Computed values

Si0.5Ge0.5(100)-2×1 surface with one hydrogen atom bonded to each end of every dimer, reaction GeH4 → GeH3* + H* (opening one of the surface's Si-Ge bonds), 1.22 nm² supercell / rev-vdW-DF2//r2SCAN+rVV10 (remark: r2SCAN+rVV10 missed its lab check on barriers; one random arrangement of the alloy) / E_TS − E_IS, with the adsorbed state as initial state (IS): 1.90 eV / E_TS − E(separated reactants): 1.70 eV
Si(100)-(2×1), with one H on each dimer atom, reaction Si-H* + BCl3 → Si-Cl* + BHCl2, 1.18 nm² cell / rev-vdW-DF2//r2SCAN+rVV10 (remark: r2SCAN+rVV10 missed its lab check on barriers) / E_TS − E_IS, with the adsorbed state as initial state (IS): 0.54 eV / E_TS − E(separated reactants): 0.28 eV
a-SiO2 with Si-CH3 species at an areal density of 4.1 nm⁻², etch step (*O)3Si(CH3) + HF(g) + HF(g) → (*O)3SiF + CH4(g) + HF(g) (HF replacing CH3, with a second HF as the proton's relay), four-coordinate Si site, Si-O = 1.61/1.64/1.66 Å and Si-C = 1.84 Å in the initial state, 1.84 Å bond dissociates, 1.45 nm² periodic cell / HSE06-D3(BJ)//r2SCAN+rVV10 (remark: r2SCAN+rVV10 missed its lab check on barriers; a higher saddle may lie on the way; may include the release of crowding strain; one patch of a glass that a learned potential made; one site of one small amorphous model) / E(TS) − E(adsorbed reactants): 2.55 eV / relative TS energy (separated reactants = 0): 1.66 eV / reverse activation energy relative to the adsorbed products: 3.73 eV
amorphous Si3N4 with 4.3 NH2 and 4.3 NH per nm², reaction C5H9O2* + H* → C4H10 + CO2* at a full inhibitor layer of pivalic acid (bound by tBuCOOH + NH2* → C5H9O2* + NH3; 3.4 per nm²), 1.16 nm² cell / r2SCAN+rVV10 (remark: this method missed its lab check on layers' densities and losses; a higher saddle may lie on the way; an unconfirmed saddle; its edge-sharing tetrahedra may be unusually reactive; one patch of a glass that a learned potential made; the product isn't quite the equation's; the saddle may be that of another motion; the slab has a lower form) / barrier height: 4.20 eV
bare cubic TaN(100), distorted, reaction H2 → H* + H* (with one H going to the surface's N), 1.54 nm² supercell / optB88-vdW//r2SCAN+rVV10 (remark: r2SCAN+rVV10 missed its lab check on barriers; a structure isn't fully relaxed; its electronic state is in doubt; the ideal slab's distortion is peculiar to this cell) / E_TS − E_IS, with the adsorbed state as initial state (IS): 0.66 eV / E_TS − E(separated reactants): 0.58 eV
TiN(111), with a full layer of O in the places of the next N, and H on one O in three, reaction Mo(CO)6 → Mo(CO)5* + CO, 0.93 nm² cell / RPBE//r2SCAN+rVV10 (remark: r2SCAN+rVV10 missed its lab check on barriers; the saddle may be that of another motion) / E_TS − E_IS, with the adsorbed state as initial state (IS): 1.72 eV / E_TS − E(separated reactants): 1.74 eV
H-terminated Ge(100)-(2×1) (one H per dimer atom), etch step (*Ge)2(*GeH)GeH + CF2(g) → (*Ge)2GeH-CF2-*GeH (CF2 inserting into the Ge-Ge dimer bond), 1.28 nm² surface cell / rev-vdW-DF2//r2SCAN+rVV10 (remark: r2SCAN+rVV10 missed its lab check on barriers) / E(TS) − E(adsorbed reactants): 0.51 eV / relative TS energy (separated reactants = 0): 0.34 eV / activation energy of the reverse reaction: 2.36 eV / overall forward barrier (maximum energy rise between any two states in reaction order): 0.51 eV
Re(0001) + 3.8 Cl nm⁻² (terrace), etch step *ReO3 + *Cl → ReO3Cl(g) (the Re is an adatom, and takes Cl from the terrace), 1.05 nm² surface cell / rev-vdW-DF2//r2SCAN+rVV10 (remark: not checked against measurements; a higher saddle may lie on the way; other bonds change too) / barrier height: 1.54 eV / reverse activation energy from the adsorbed products: 1.29 eV / maximum energy climb along the path through desorption, from any state to a later one: 3.79 eV
clean Pt(111) surface, reaction AcOH → OAc* + H* (by O-H scission; AcOH = acetic acid), 1.07 nm² supercell / RPBE//r2SCAN+rVV10 (remark: r2SCAN+rVV10 missed its lab check on barriers; its electronic state is in doubt) / E_TS − E_IS, with the adsorbed state as initial state (IS): 0.71 eV / E_TS − E(separated reactants): 0.78 eV